formula  space group  system  observed  functional  remark  result
Rb2Zn2AsP  P-6m2  1 + 1 superlattice  -  optB88-vdW  -  mh* (harmonic average over directions) 0.085 m_0; Hill shear modulus 23.79 GPa; Young's modulus E in the Hill approximation 57.93 GPa; largest normal-mode wavenumber at the simulation cell's Brillouin-zone center 283.9 cm^-1; VRH Poisson's ratio 0.218; aggregate compressional wave velocity VP 4.040 km s⁻¹
TaNbMo2C2  P3m1  -  -  r2SCAN meta-GGA  -  cell parameter a 3.101 Å; cell length c 9.519 Å; ρ 10.26 g/cm³; mean distance to the closest neighbouring atom 2.143 Å; average bond length from Mo to its 3 closest atoms 2.127 Å
A15 Nb3Ge  Pm-3n, cubic  -  band gap 0 eV (A15, a metal, no gap)  LAK  -  calculated VBM–CBM gap 0.0 eV
Mo2Ti2GeSi  P4mm, tetragonal  -  -  r2SCAN meta-GGA  -  enthalpy of formation -0.3 eV atom⁻¹
Sc2NAs  R-3m  -  -  r2SCAN meta-GGA  -  calculated VBM–CBM gap 0.0 eV
RuPdBaSiGe  C222, orthorhombic  m/n superlattice, m = 1, n = 1  -  DFT (PBEsol)  -  D(E) averaged from about 0.4 eV below to about 0.4 eV above EF 0.397 states/eV per atom
AlPdMg2  P63/mmc, hexagonal  -  -  BLYP  -  D(E) averaged from about 0.4 eV below to about 0.4 eV above EF 0.315 states/eV per atom
Pt2NbHfGe2  Pmn21, orthorhombic  -  -  r2SCAN meta-GGA  -  atomic volume 16 Å³/atom
RbZnAs  P63/mmc  -  -  optB88-vdW  -  largest normal-mode wavenumber at the simulation cell's Brillouin-zone center 232.7 cm^-1
PdHf4  I4/mmm, tetragonal  -  -  OFR2  doubtful: it includes the strain energy of another functional's geometry  enthalpy of formation -0.3 eV atom⁻¹
Ga6CdLiCa2  P-4m2, tetragonal  m/n superlattice, m = 1, n = 1  -  HSE06 hybrid DFT  -  D(E) averaged from about 0.4 eV below to about 0.4 eV above EF 0.255 states/eV per atom
Cu2Pt2IrCo  C2/m, monoclinic  m/n superlattice, m = 1, n = 1  -  MACE-MPA-0 (machine-learned potential)  -  enthalpy of formation 0.0 eV atom⁻¹